According to DFT (r2SCAN), the Zr-Au-Zn compound ZrAuZn in Immm, #71 has a Bader partial charge averaged over Zr sites of 1.39 e, a Bader partial charge averaged over Au sites of -1.27 e and a Bader partial charge averaged over Zn sites of -0.11 e.

According to DFT (r2SCAN), the Ca-La-Mg-Co compound CaLa<sub>2</sub>MgCo in P4/mmm, #123 has a Bader partial charge averaged over Ca sites of 0.92 e, a Bader partial charge averaged over La sites of 0.57 e, a Bader partial charge averaged over Mg sites of 0.72 e and a Bader partial charge averaged over Co sites of -2.60 e.

According to DFT (r2SCAN), NaNiMnTe<sub>3</sub> (sodium nickel manganese telluride) in P2<sub>1</sub>/m, #11 has a Bader partial charge averaged over Na sites of 0.86 e, a Bader partial charge averaged over Ni sites of 0.12 e, a Bader partial charge averaged over Mn sites of 0.95 e and a Bader partial charge averaged over Te sites of -0.64 e.

At the DFT (r2SCAN) level, Nd<sub>2</sub>As<sub>4</sub>O<sub>9</sub> in P-1, #2 shows a Bader partial charge averaged over Nd sites of 2.31 e, a Bader partial charge averaged over As sites of 1.76 e and a Bader partial charge averaged over O sites of -1.30 e.

At the r2SCAN+rVV10 level, GaTeSe<sub>2</sub> in P1, #1 shows a Bader partial charge averaged over Ga sites of 1.00 e, a Bader partial charge averaged over Te sites of 0.18 e and a Bader partial charge averaged over Se sites of -0.59 e.

According to DFT (r2SCAN), CaAuZnGe<sub>2</sub> (calcium gold zinc germanide) in I-4m2, #119 has a Bader partial charge averaged over Ca sites of 1.43 e, a Bader partial charge averaged over Au sites of -0.82 e, a Bader partial charge averaged over Zn sites of 0.30 e and a Bader partial charge averaged over Ge sites of -0.45 e.

At the DFT (r2SCAN) level, LaNiIn in Pnma shows a Bader partial charge averaged over La sites of 1.26 e, a Bader partial charge averaged over Ni sites of -0.92 e and a Bader partial charge averaged over In sites of -0.35 e.

According to r2SCAN+rVV10, Au2InSnBi in C2/m has a Bader partial charge averaged over Au sites of -0.81 e, a Bader partial charge averaged over In sites of 0.66 e, a Bader partial charge averaged over Sn sites of 0.63 e and a Bader partial charge averaged over Bi sites of 0.34 e.

At the DFT (r2SCAN) level, the Ba-Sr-Al compound BaSr<sub>2</sub>Al in P4/mmm, #123 shows a Bader partial charge averaged over Ba sites of -0.17 e, a Bader partial charge averaged over Sr sites of 1.03 e and a Bader partial charge averaged over Al sites of -1.90 e.

At the DFT (r2SCAN) level, Fe5Te4 in C2/m shows a Bader partial charge averaged over Fe sites of 0.41 e and a Bader partial charge averaged over Te sites of -0.51 e.

At the r2SCAN+rVV10 level, La<sub>2</sub>Ru<sub>2</sub>I (lanthanum ruthenium iodide) in P6<sub>3</sub>/mmc, #194 shows a Bader partial charge averaged over La sites of 1.46 e, a Bader partial charge averaged over Ru sites of -1.06 e and a Bader partial charge averaged over I sites of -0.81 e.

At the r2SCAN+rVV10 level, C<sub>16</sub>H<sub>28</sub>CuN<sub>2</sub>O<sub>10</sub>S<sub>4</sub> in P-1, #2 shows a Bader partial charge averaged over N sites of -1.12 e, a Bader partial charge averaged over H sites of 0.24 e, a Bader partial charge averaged over Cu sites of 0.71 e, a Bader partial charge averaged over C sites of 0.48 e, a Bader partial charge averaged over O sites of -1.23 e and a Bader partial charge averaged over S sites of -0.13 e.

According to DFT (r2SCAN), CrCoAs (chromium cobalt arsenide) in Pnma, #62 has a Bader partial charge averaged over Cr sites of 0.91 e, a Bader partial charge averaged over Co sites of -0.05 e and a Bader partial charge averaged over As sites of -0.86 e.

According to DFT (r2SCAN), Y3Pd3Ga2 in Cmcm has a Bader partial charge averaged over Y sites of 1.66 e, a Bader partial charge averaged over Pd sites of -1.45 e and a Bader partial charge averaged over Ga sites of -0.32 e.

According to r2SCAN+U, CrGeSbO6 in P42nm has a Bader partial charge averaged over Cr sites of 1.94 e, a Bader partial charge averaged over Ge sites of 2.58 e, a Bader partial charge averaged over Sb sites of 3.11 e and a Bader partial charge averaged over O sites of -1.27 e.

According to r2SCAN+U, CsTlNpF6 in P312 has a Bader partial charge averaged over Cs sites of 0.95 e, a Bader partial charge averaged over Tl sites of 0.89 e, a Bader partial charge averaged over Np sites of 2.77 e and a Bader partial charge averaged over F sites of -0.77 e.

At the r2SCAN+rVV10 level, K<sub>2</sub>U<sub>2</sub>PuSe<sub>6</sub> (potassium uranium plutonium selenide) in C2/m, #12 shows a Bader partial charge averaged over K sites of 0.81 e, a Bader partial charge averaged over U sites of 1.93 e, a Bader partial charge averaged over Pu sites of 1.73 e and a Bader partial charge averaged over Se sites of -1.20 e.

According to DFT (r2SCAN), the V-Ni-Ru compound V<sub>2</sub>NiRu in P4/mmm, #123 has a Bader partial charge averaged over V sites of 0.95 e, a Bader partial charge averaged over Ni sites of -0.78 e and a Bader partial charge averaged over Ru sites of -1.12 e.

At the DFT (r2SCAN) level, TiV2Pt in Ama2 shows a Bader partial charge averaged over Ti sites of 1.19 e, a Bader partial charge averaged over V sites of 0.64 e and a Bader partial charge averaged over Pt sites of -2.46 e.

According to DFT (r2SCAN), the Ca-Ti-Pt compound CaTiPt<sub>2</sub> in P4/mmm, #123 has a Bader partial charge averaged over Ca sites of 1.35 e, a Bader partial charge averaged over Ti sites of 1.64 e and a Bader partial charge averaged over Pt sites of -1.49 e.

According to r2SCAN+rVV10, K2ScNpSe4 in P2/m has a Bader partial charge averaged over K sites of 0.79 e, a Bader partial charge averaged over Sc sites of 1.83 e, a Bader partial charge averaged over Np sites of 1.79 e and a Bader partial charge averaged over Se sites of -1.30 e.

According to DFT (r2SCAN), the La-Au-Ga compound La<sub>8</sub>Au<sub>2</sub>Ga in C2/m, #12 has a Bader partial charge averaged over La sites of 0.77 e, a Bader partial charge averaged over Au sites of -2.13 e and a Bader partial charge averaged over Ga sites of -1.87 e.

According to r2SCAN+rVV10, GaHI4 in P-1 has a Bader partial charge averaged over Ga sites of 1.04 e, a Bader partial charge averaged over H sites of 0.11 e and a Bader partial charge averaged over I sites of -0.29 e.

According to r2SCAN+rVV10, C<sub>10</sub>H<sub>17</sub>N<sub>3</sub>PbS<sub>2</sub> in P-1, #2 has a Bader partial charge averaged over N sites of -1.14 e, a Bader partial charge averaged over H sites of 0.14 e, a Bader partial charge averaged over Pb sites of 1.17 e, a Bader partial charge averaged over C sites of 0.08 e and a Bader partial charge averaged over S sites of -0.46 e.

At the DFT (r2SCAN) level, Pd2InTe in P21/c shows a Bader partial charge averaged over Pd sites of -0.37 e, a Bader partial charge averaged over In sites of 0.67 e and a Bader partial charge averaged over Te sites of 0.07 e.

According to DFT (r2SCAN), LiAgZrF<sub>6</sub> (lithium silver zirconium fluoride) in P-31c, #163 has a Bader partial charge averaged over Li sites of 0.92 e, a Bader partial charge averaged over Ag sites of 0.84 e, a Bader partial charge averaged over Zr sites of 2.86 e and a Bader partial charge averaged over F sites of -0.77 e.

At the r2SCAN+rVV10 level, Li<sub>2</sub>HgGa<sub>2</sub>I<sub>6</sub> (lithium mercury gallium iodide) in P-1, #2 shows a Bader partial charge averaged over Li sites of 0.89 e, a Bader partial charge averaged over Hg sites of 0.00 e, a Bader partial charge averaged over Ga sites of 0.83 e and a Bader partial charge averaged over I sites of -0.57 e.

At the DFT (r2SCAN) level, the Mg-Zn-Ga compound Mg<sub>3</sub>ZnGa in C2/m, #12 shows a Bader partial charge averaged over Mg sites of 1.46 e, a Bader partial charge averaged over Zn sites of -2.10 e and a Bader partial charge averaged over Ga sites of -2.28 e.

At the DFT (r2SCAN) level, LaBSe<sub>3</sub> in Pna2<sub>1</sub>, #33 shows a Bader partial charge averaged over La sites of 1.89 e, a Bader partial charge averaged over B sites of 0.95 e and a Bader partial charge averaged over Se sites of -0.95 e.

At the DFT (r2SCAN) level, Y<sub>2</sub>Cr<sub>2</sub>C<sub>3</sub> (yttrium chromium carbide) in C2/m, #12 shows a Bader partial charge averaged over Y sites of 1.72 e, a Bader partial charge averaged over Cr sites of 0.96 e and a Bader partial charge averaged over C sites of -1.79 e.

At the DFT (r2SCAN) level, the Y-Ti-Pt-Al compound Y<sub>2</sub>TiPt<sub>4</sub>Al<sub>3</sub> in P-4m2, #115 shows a Bader partial charge averaged over Y sites of 1.79 e, a Bader partial charge averaged over Ti sites of 1.40 e, a Bader partial charge averaged over Pt sites of -2.62 e and a Bader partial charge averaged over Al sites of 1.83 e.

According to DFT (r2SCAN), the Ca-Ir-Zn-Al compound CaIrZnAl in Amm2, #38 has a Bader partial charge averaged over Ca sites of 1.39 e, a Bader partial charge averaged over Ir sites of -2.80 e, a Bader partial charge averaged over Zn sites of -0.04 e and a Bader partial charge averaged over Al sites of 1.45 e.